BaCrO$_{6}$Te [C2, monoclinic] by r2SCAN, for one domain at 0 K => abs(d$_{33}$) 0.0 pC/N